DFT results

| compound | space group | theory | result |
|---|---|---|---|
| AmCl5 | P-1 | r2SCAN+rVV10 | effective density of states in the valence band at 300 K 8.3e+19 per cm³; splitting between the top valence band and the next same-spin band 0.06 eV; energy separation between the spin-up and spin-down valence-band maxima 0.91 eV |
| Na2TlMnF8 | C2/m | r2SCAN+U | effective density of states in the valence band at 300 K 1.2e+21 per cm³; splitting between the top valence band and the next same-spin band 1.22 eV; energy separation between the spin-up and spin-down valence-band maxima 1.62 eV |
| CsBa2PuO5 | Immm | r2SCAN | effective density of states in the valence band at 300 K 9.7e+19 per cm³; splitting between the top valence band and the next same-spin band 0.11 eV; energy separation between the spin-up and spin-down valence-band maxima 1.12 eV |
| C5H4N2O7U | P2_1/c | r2SCAN+rVV10 | effective density of states in the valence band at 300 K 5.1e+20 per cm³; energy separation ΔE to the next valence band 0.00 eV |
| LiAgMnI4 | I-4 | r2SCAN+U+rVV10 | effective density of states in the valence band at 300 K 6.5e+19 per cm³; splitting between the top valence band and the next same-spin band 0.00 eV; energy separation between the spin-up and spin-down valence-band maxima 0.41 eV |
| CsMgCrCl6 | P312 | r2SCAN+U+rVV10 | effective density of states in the valence band at 300 K 4e+20 per cm³; splitting between the top valence band and the next same-spin band 0.07 eV; energy separation between the spin-up and spin-down valence-band maxima 0.36 eV |
| EuRhF6 | P-1 | r2SCAN | effective density of states in the valence band at 300 K 3e+20 per cm³; splitting between the top valence band and the next same-spin band 0.04 eV; energy separation between the spin-up and spin-down valence-band maxima 0.23 eV |
| C6H20CuNiO16 | P-1 | r2SCAN+U+rVV10 | effective density of states in the valence band at 300 K 5.3e+20 per cm³; splitting between the top valence band and the next same-spin band 0.86 eV; energy separation between the spin-up and spin-down valence-band maxima 0.33 eV |
| Cs2InPu3O12 | R-3m | r2SCAN | effective density of states in the valence band at 300 K 3.5e+20 per cm³; splitting between the top valence band and the next same-spin band 0.02 eV; energy separation between the spin-up and spin-down valence-band maxima 0.78 eV |
| Ni2PdF6 | P-31m | r2SCAN+U | effective density of states in the valence band at 300 K 3e+20 per cm³; splitting between the top valence band and the next same-spin band 0.02 eV; energy separation between the spin-up and spin-down valence-band maxima 0.15 eV |
| CoPO4 | Pca2_1 | r2SCAN+U | effective density of states in the valence band at 300 K 1.6e+21 per cm³; splitting between the top valence band and the next same-spin band 0.00 eV; energy separation between the spin-up and spin-down valence-band maxima 0.02 eV |
| NiSc7Br12 | R-3 | r2SCAN+rVV10 | effective density of states in the valence band at 300 K 1.3e+20 per cm³; splitting between the top valence band and the next same-spin band 0.38 eV; energy separation between the spin-up and spin-down valence-band maxima 0.46 eV |
| Cs2IrCl5F | I4mm | r2SCAN+rVV10 | effective density of states in the valence band at 300 K 2e+20 per cm³; splitting between the top valence band and the next same-spin band 0.04 eV; energy separation between the spin-up and spin-down valence-band maxima 0.24 eV |
| Ag2FeCrO4 | P-3m1 | r2SCAN+U | effective density of states in the valence band at 300 K 7.4e+19 per cm³; splitting between the top valence band and the next same-spin band 0.01 eV; energy separation between the spin-up and spin-down valence-band maxima 0.28 eV |
| KEuO2 | P6_3/mmc | r2SCAN | effective density of states in the valence band at 300 K 2e+20 per cm³; splitting between the top valence band and the next same-spin band 0.00 eV; energy separation between the spin-up and spin-down valence-band maxima 1.43 eV |
| Rb2F13 | P-1 | r2SCAN | effective density of states in the valence band at 300 K 7.6e+20 per cm³; splitting between the top valence band and the next same-spin band 0.00 eV; energy separation between the spin-up and spin-down valence-band maxima 0.06 eV |
| CeYS3 | Pnma | r2SCAN | effective density of states in the valence band at 300 K 2.8e+20 per cm³; splitting between the top valence band and the next same-spin band 0.00 eV; energy separation between the spin-up and spin-down valence-band maxima 1.09 eV |
| KAuNpSe3 | Cmcm | r2SCAN+rVV10 | effective density of states in the valence band at 300 K 6.4e+19 per cm³; splitting between the top valence band and the next same-spin band 0.11 eV; energy separation between the spin-up and spin-down valence-band maxima 0.01 eV |
| Li4MnTiO6 | C2 | r2SCAN+U | effective density of states in the valence band at 300 K 1.4e+20 per cm³; splitting between the top valence band and the next same-spin band 0.16 eV; energy separation between the spin-up and spin-down valence-band maxima 0.15 eV |
| CsBa2PuO6 | P2_1/c | r2SCAN | effective density of states in the valence band at 300 K 3.3e+19 per cm³; splitting between the top valence band and the next same-spin band 0.07 eV; energy separation between the spin-up and spin-down valence-band maxima 0.12 eV |
| NiCr2Ti3(PO4)6 | P1 | r2SCAN+U | effective density of states in the valence band at 300 K 5.5e+20 per cm³; splitting between the top valence band and the next same-spin band 0.45 eV; energy separation between the spin-up and spin-down valence-band maxima 2.09 eV |
| Fe2(SeO4)3 | R-3 | r2SCAN+U | effective density of states in the valence band at 300 K 1.5e+21 per cm³; splitting between the top valence band and the next same-spin band 0.00 eV; energy separation between the spin-up and spin-down valence-band maxima 0.06 eV |
| C10H16CoO10 | P-1 | r2SCAN+U+rVV10 | effective density of states in the valence band at 300 K 4.1e+20 per cm³; splitting between the top valence band and the next same-spin band 0.61 eV; energy separation between the spin-up and spin-down valence-band maxima 0.00 eV |
| Li6ReO6 | P-1 | r2SCAN | effective density of states in the valence band at 300 K 1.5e+20 per cm³; splitting between the top valence band and the next same-spin band 2.56 eV; energy separation between the spin-up and spin-down valence-band maxima 2.43 eV |
| BaCu2(TeO3)2Cl2 | P21 | r2SCAN | effective density of states in the valence band at 300 K 3.1e+20 per cm³; splitting between the top valence band and the next same-spin band 0.01 eV; energy separation between the spin-up and spin-down valence-band maxima 0.10 eV |
| BaMn(PO4)2 | P-3 | r2SCAN+U | effective density of states in the valence band at 300 K 2.9e+20 per cm³; splitting between the top valence band and the next same-spin band 0.00 eV; energy separation between the spin-up and spin-down valence-band maxima 0.07 eV |
| LiNpCl5 | C2/c | r2SCAN+rVV10 | effective density of states in the valence band at 300 K 2.2e+20 per cm³; splitting between the top valence band and the next same-spin band 0.00 eV; energy separation between the spin-up and spin-down valence-band maxima 1.07 eV |
| Bi2CoMnO6 | C2/c | r2SCAN+U | effective density of states in the valence band at 300 K 1.9e+20 per cm³; splitting between the top valence band and the next same-spin band 0.00 eV; energy separation between the spin-up and spin-down valence-band maxima 0.06 eV |
| LiGaCr4Se8 | F-43m | r2SCAN | effective density of states in the valence band at 300 K 4.7e+20 per cm³; splitting between the top valence band and the next same-spin band 0.00 eV; energy separation between the spin-up and spin-down valence-band maxima 0.11 eV |
| Co3V2O8 | Cmc2_1 | r2SCAN+U | effective density of states in the valence band at 300 K 7.5e+19 per cm³; splitting between the top valence band and the next same-spin band 0.01 eV; energy separation between the spin-up and spin-down valence-band maxima 0.08 eV |
| Li4Mn3Cr(PO4)4 | Pm | r2SCAN+U | effective density of states in the valence band at 300 K 2.7e+20 per cm³; splitting between the top valence band and the next same-spin band 0.72 eV; energy separation between the spin-up and spin-down valence-band maxima 1.71 eV |
| CoC4N6 | Pnnm | r2SCAN | effective density of states in the valence band at 300 K 6.6e+20 per cm³; splitting between the top valence band and the next same-spin band 0.00 eV; energy separation between the spin-up and spin-down valence-band maxima 0.68 eV |